ordered Hf0.25Ti0.5Zr0.25O2 [P422] was studied in DFT-PBEsol, where its mean atomic volume equals 10.3 A^3/atom.
Within EAM (force field), the WMo2 (0001) surface [P-3m1] (8.2 Å thick) is found to have a surface energy of 2.89 J/m^2.
A thin film exposing the (10-10) face of Al5GaN6 (approximately 9 Å in thickness, {11-20}-oriented in the parent hexagonal frame, scandium in place of the outermost aluminum) was studied in DFT-PBEsol, where its mean nearest-neighbour distance equals 1.920 Å, its vertical height h between the lowest and highest atoms equals 8.209 Å and its separation between a replacement atom and the closest atom in the rest of the thin film equals 2.020 Å.
Within WC, the ordered Sn0.5Ge0.5S0.5Te0.5 (010) surface [Cm] (6.3 Å thick) (remark: doubtful: it includes the strain energy of another functional's geometry) is found to have a surface energy of 0.42 J/m^2.